## Ti₃Mo₄ (space group C2/m)
r2SCAN results
calculated band gap: 0.00 eV